At the rev-vdW-DF2 level, 2H-WSe₂ (+4.5% shear, axes [1-100] and [11-20]) shows a computed VBM–CBM gap of 1.0 eV. In the lab, unstrained WSe2 (layer-type, P63/mmc) shows a band gap of 1.2 eV. At the GGA-PBEsol level, CsIrO2 in P-3m1 shows a G_Hill of 52.52 GPa, a Young's modulus (Voigt–Reuss–Hill average) of 138.0 GPa, an elastic stiffness coefficient c11 of 290.6 GPa, an elastic stiffness coefficient c12 of 82.52 GPa and an elastic stiffness coefficient c13 of 35.21 GPa.